Simulation summary

Q: What does PBEsol give for Bi12HfO20 [I23, #197] (biaxially strained by +3.6% in the (001) plane, cell otherwise fixed)?
A: The hole effective mass (harmonic mean over directions) is 1.198 mₑ, the strain energy is 15.50 meV/atom and the mean biaxial stress (tension positive) is 4.247 GPa.